Task: estimate the HSE06+D3(BJ) result for Pd2SiS6 (space group C2/m).
Answer: average electron effective mass 0.73 m_e

Q: What does HSE12s give for MgMoF6 (space group P-31c)?
A: The magnetic moment per atom is 0.25 μB per atom.

Task: estimate the PBEsol+D3(BJ) result for Ca2MgAg4Al3 (space group P-4m2) (at the lattice parameters of Ca2MgAg4Ga3).
Answer: electronic DOS in a window of about ±0.2 eV centered on the Fermi energy 0.476 states/eV per atom

Task: estimate the rVV10 result for C10H4Cl5NO2S (space group P-1) (under uniaxial strain of -3% in the [001] direction, other dimensions fixed).
Answer: frequency of the lowest Γ-point optical mode (negative values denote imaginary frequencies) 36.39 cm^-1

Q: What does vdW-DF3-opt1 give for AuCuZn2 (space group Pmmn) (-2.4% biaxial strain parallel to (001))?
A: The electronic DOS in a window of about ±0.2 eV centered on the Fermi energy is 0.270 states/eV per atom.

Q: What does HLE16 give for CCl2F3I (space group Cmce) (-2.4% [001] uniaxial strain)?
A: The theoretical minimum direct band gap is 2.360 eV.

Task: estimate the PET-OMat-S (machine-learned potential) result for RhCu2Al3 (space group P-3m1).
Answer: volume per atom 13.3 Å3/atom

Task: estimate the BEEF-vdW result for CoRuAl (space group I4mm).
Answer: magnetic moment per atom 0.73 μB per atom

Q: What does MACE-MPA-0 (machine-learned potential) give for CoNiCu (space group I4mm)?
A: The bulk modulus B_0 is 172 GPa.

When unstrained Sb2S3 (Pnma) is measured, the smallest direct gap is 1.72 eV (single crystal, optical absorption).
Q: What does HSE06+D3(BJ) give for stibnite Sb2S3 (space group Pnma) (+0.75% [001] uniaxial strain)?
A: The theoretical minimum direct band gap is 1.990 eV.

Task: estimate the DFT (PBEsol) result for Rh3Ni3Ru2Al8 (space group P4mm).
Answer: transverse acoustic velocity v_T in polycrystalline form 3.796 km/s and elastic-constant Debye temperature T_D 540.2 K

Q: What does SevenNet-0+D3(BJ) (machine-learned potential) give for La2Y3ScO9 (space group P3m1)?
A: The ΔH_f is -3.53 eV per atom.

Task: estimate the PET-OMat-S (machine-learned potential) result for AlGaSnBi2 (space group P42/mmc).
Answer: modulus of rigidity (Hill average) 5.21 GPa, Hill Young's modulus E_H 15.08 GPa, highest Gamma-point phonon wavenumber of the calculated cell 201.5 cm^-1, energy difference ΔE with respect to the P4/nmm ordered configuration -0.192 meV/atom and Poisson's ratio (Hill) 0.447

Task: estimate the MVS result for NaYbO2 (space group R-3m) (remark: doubtful).
Answer: orientationally averaged effective hole mass (harmonic average) 1.014 m_e

When unstrained MnPd (P4/mmm) is measured, the ordered moment is 4.4 μB (for Mn, neutron diffraction).
Task: estimate the MS1 result for CsCl-type MnPd (-2% biaxial strain parallel to (111)) (remark: not the ground state).
Answer: electronic DOS in a window of about ±0.2 eV centered on the Fermi energy 0.518 states/eV per atom, spin polarization P close to the Fermi level -41.86 %, maximum site-projected spin moment 4.099 Bohr magnetons, strain energy 11.26 meV/atom and half-trace of the in-plane stress tensor (compression negative) -6.502 GPa

Q: What does r2SCAN meta-GGA give for PtIrNiSi3 (space group Pm)?
A: The mass density is 11.09 g/cm³, the nearest-neighbor distance averaged over all atoms is 2.370 angstrom, the lattice parameter a is 4.917 angstrom, the b-axis length is 3.378 angstrom, the length of lattice vector c is 9.558 angstrom and the conventional unit cell angle β is 90.12 deg.

Q: What does r2SCAN meta-GGA give for Ir2AgRu4 (space group Imm2) (under 6 GPa)?
A: The maximum first-shell Ag–neighbour separation r_max is 2.815 angstrom and the volume strain ε_V is -2.056 %.

Task: estimate the r2SCAN meta-GGA result for HfZrMo4O16 (space group C2).
Answer: minimum first-shell distance around Hf 2.105 angstrom and maximum first-shell Hf–neighbour separation r_max 2.285 angstrom

Q: What does HSE06 hybrid DFT give for Ba2NbMoO6 (space group Fm-3m) (under 20 GPa) (remark: not the ground state)?
A: The electronic DOS in a window of about ±0.2 eV centered on the Fermi energy is 0.124 states/eV per atom, the spin polarization P close to the Fermi level is 15.94 % and the maximum site-projected spin moment is 0.069 Bohr magnetons.

Q: What does r2SCAN meta-GGA give for UFe2Si2 (space group I4/mmm) (+2.25% biaxial strain parallel to (001)) (remark: doubtful)?
A: The volume per atom is 15.9 Å3/atom.

Task: estimate the r²SCAN+rVV10 result for CdGeBr4 (space group C2/m) (remark: without LO-TO splitting).
Answer: highest Γ-point phonon frequency 186 cm^-1

Task: estimate the r²SCAN+D3(BJ)-ATM result for C2Cl16Si6 (space group P-1).
Answer: theoretical minimum direct band gap 5.084 eV

Q: What does CHGNet 0.3.0 (machine-learned potential) give for MnNb2O6 (space group P42/mnm) (remark: without LO-TO splitting)?
A: The highest Γ-point phonon frequency is 774 cm^-1.

Q: What does evGW0@r²SCAN give for CuInSi2O6 (space group R3)?
A: The theoretical electronic band gap is 2.51 eV.